Calculated properties

Compound; Space group; Case; Functional; Remark; Result
LaYGeI2; R3m; two-dimensional (2D) nanosheet, 1 layer thick; LDA; -; formation energy per atom -1.5 eV atom⁻¹
Si3GeO8; P3m1; -; LDA; -; V/N 18 Å3/atom
CaH4CdO4; -; sheet; PBE+D3(BJ); -; ionization energy 4.6 eV
RuVO4; Cmmm; (100) face, film thickness 9.8 Å; PBEsol; -; vacuum work function 5.3 eV
Sn2SSe; P21/m; sheet, 2 layers; LDA; -; energy of cleavage 0.4 J m-2
MgCdZnO3; Cm; neutral missing Cd atom (VCd) (site 1 of 2), 36 atoms/cell; PBEsol; -; "cell spin magnetic moment 2 Bohr magnetons; highest spin magnetic moment among all atomic sites 0.260 Bohr magnetons"
Sn2GeSi5; Pm; -; PBE; doubtful: the gap is so narrow that the bands may be inverted; conduction-band effective mass 0.16 m_e
antifluorite K2Te; -; (111) face, film thickness 14.3 Å; r2SCAN; -; electron affinity χ 1.1 eV
Bi3SbSe2Te4; -; neutral missing Te atom (VTe) (next to 1 Bi and 2 Sb) in a sheet, 20 atoms/cell; PBE+D3(BJ); doubtful; electron affinity χ 4.8 eV
CaNi2As2; I4/mmm; -; MACE-MPA-0 (machine-learned potential); -; V/N 17 Å3/atom
rutile GeO2; P42/mnm; neutral Ge vacancy, under -2% of biaxial strain in the (001) plane, 24-atom cell, Ge-rich; PBE; -; formation energy E_f 10.9 eV
Pt3S2Se4; C2/m; -; PBE+D3(BJ); -; V/N 19 Å3/atom